First-principles data

anatase-phase TiO₂ in which tellurium replaces 3 of the titanium atoms in 8 formula units (single SQS, zero stress, space group P1, ideal anatase axes with a ≤ b) was studied in GGA-PBEsol (remark: not checked against measurements; the anatase cell is partly reconstructed; includes local shifts around the defects), where its mean Ti polar displacement ⟨u_a⟩ equals 0.032 Å, its average polar displacement of Ti along b equals 0.021 Å and its polar displacement parallel to c averaged over titanium sites equals 0.019 Å.